Computed values

BaV2F6 [P-31m, No. 162], (11-20) surface plane, 8.3 Å film | HSE (remark: not the ground state) | conduction band minimum below the vacuum level: 1.81 eV
LiHTe [Pmc21, No. 26], (110) surface plane, 11.2 Å film | LDA | conduction band minimum below the vacuum level: 3.08 eV
In3Al2AsSb4 [C2, No. 5], (100) surface plane, 14.9 Å film | HSE | conduction band minimum below the vacuum level: 3.84 eV
HgZn2S3 [R3m, No. 160], (11-20) surface plane, 3.9 Å film | HSE | conduction band minimum below the vacuum level: 3.37 eV